Compound & Symmetry & Case & Functional & Remark & Result \\
\hline
SnPtSc₂ & P2₁/m & (010) surface plane, 4.4 Å thick & r2SCAN+SOC & - & ionization energy 3.89 eV \\
Fe5Co6Al & - & (001) film, about 12 Å thick ({110} on the underlying cubic axes) & PBEsol & - & magnetization M 1.88 μ_B/atom \\
Ni₃TiSi₈ & R3̄m & - & PBEsol & - & bulk modulus B 145 GPa \\
Al₄Pd₃Y₂Mg & P4̄m2 & neutral V_Pd (8-fold site), relative to the pure elements, supercell of 40 atoms & LAK & doubtful: it includes the strain energy of another functional's geometry & defect formation enthalpy ΔHf 2.85 eV \\